Calculated properties

AlCl3 adsorbed on AlN(10-10), with one F on each top Al and one H on each top N, coverage 1.08 per nm², intact by r2SCAN+rVV10 (remark: not checked against measurements) → adsorption energy E_ads, with ½ E(Al₂Cl₆) as the adsorbate reference -0.68 eV
AlCl₃ on hydroxyl-covered monoclinic HfO₂ (1̄11) with μ1-OH, bridging OH and H₂O densities of 2.3, 2.3 and 2.3 nm⁻², respectively, coverage 0.76 per nm², intact by RPBE-D3//r2SCAN+rVV10 (remark: not checked against measurements; a bond of the surface opens) → adsorption energy E_ads, with ½ E(Al₂Cl₆) as the adsorbate reference -1.69 eV
AlCl₃ on the bare dimer-reconstructed (100) surface of diamond, (2×1) with symmetric dimers, coverage 0.99 per nm², intact by ωB97M-V//r2SCAN+rVV10 (remark: the same calculation in r2SCAN+rVV10 missed its lab check; partly dissociated, with a bond stretched by over 18%) → adsorption energy E_ads, with ½ E(Al₂Cl₆) as the adsorbate reference -1.74 eV